{"formula": "bare Ru(10-10) versus methylated amorphous SiO2 (a model of SiOCH), with 2.8 Si-CH3 and 1.4 OH per nm²", "case": "initial uptake of bis(ethylcyclopentadienyl)ruthenium with no inhibitor, precursor pressure of 10 Pa", "xc": "transition-state theory on r²SCAN+rVV10 (no better than guessing on published processes)", "remark": "this method missed its lab check on sticking probabilities; first steps on ideal surfaces, not a film's selectivity; one patch of a glass that a learned potential made; the slab may have a lower form; this approach missed its lab check on selectivity; uptake on Ru(10-10) may be too high; uptake on SiOCH may be too high", "log10 of the uptake rate ratio of Ru(10-10) to SiOCH at 250 °C": 18.6, "log10 of the uptake rate ratio of Ru(10-10) to SiOCH at 350 °C": 15.6}